DFT results

Y4PtAl3 (Pmm2) ((010) biaxial strain, ε∥ = -4.5%, ε⊥ = 0) was studied in TM, where its N(E) within ~0.2 eV of EF equals 0.834 states/eV per atom.
Within TM, Ta3Co5 (Cmmm) (ε = -3.6% along [010], all other strain components zero) is found to have a N(E) within ~0.2 eV of EF of 0.904 states/eV per atom.
CaYSe2 (R-3m) (+3% biaxial strain in the (0001) plane) was studied in r²SCAN, where its N(E) within ~0.2 eV of EF equals 0.408 states/eV per atom, its mean carrier speed at the Fermi energy equals 5.847 10⁵ m/s, its energy difference ΔE with respect to the unstrained lattice equals 14.79 meV atom⁻¹ and its average in-plane normal stress (+ tensile, − compressive) equals 3.116 GPa.
Within HSE06, LaCuPb (P63mc) (constrained to the DyCuPb lattice) is found to have a N(E) within ~0.2 eV of EF of 0.125 states/eV per atom.
Within r²SCAN, HfWSe4 (P2/m) (+2.25% biaxial strain in the (001) plane, other dimensions held) is found to have a N(E) within ~0.2 eV of EF of 0.584 states/eV per atom.
Within r²SCAN, Mn3P4 (Immm) is found to have a N(E) within ~0.2 eV of EF of 0.554 states/eV per atom, a degree of spin polarisation around EF of -25.88 % and a max. atomic spin moment ms of 3.794 μB.
Within GGA-PBEsol, B1 CeN (+1% biaxial strain parallel to (111)) is found to have a N(E) within ~0.2 eV of EF of 1.262 states/eV per atom, a mean carrier speed at the Fermi energy of 2.274 10⁵ m/s, an energy difference ΔE with respect to the unstrained lattice of 2.424 meV atom⁻¹ and an average in-plane normal stress (+ tensile, − compressive) of 2.648 GPa.
Within GGA-PBEsol, Zr2N2Te (P-3m1) (+0.75% uniaxial strain along [11-20]) is found to have a N(E) within ~0.2 eV of EF of 0.137 states/eV per atom, an energy difference ΔE with respect to the unstrained lattice of 0.468 meV atom⁻¹ and a tension-positive uniaxial stress of 1.258 GPa.